CsCuHgCl4 (P21/m)
functional: r2SCAN+rVV10
calculated band gap: 1.31 eV

SrCo3B2 (P6/mmm)
functional: r2SCAN
electrons per atom (filled shells, Co 3d): 7.9
band centre from the Fermi level (filled shells, Co 3d): -1.95 eV
electrons per atom (filled shells, B 2p): 2.7
band centre from the Fermi level (filled shells, B 2p): -3.85 eV

HoSnGe (Cmcm)
functional: r2SCAN
colour CIELAB (L*): 77
colour CIELAB (a*): 3
colour CIELAB (b*): 2
colour CIELAB (C*): 4

Ce(TeO3)2 (P21/c)
functional: r2SCAN
hole mass (along b): 4.3 m_e
hole mass (at 13° from the normal to the bc plane): 5.3 m_e
hole mass (at 13° from c): 7.0 m_e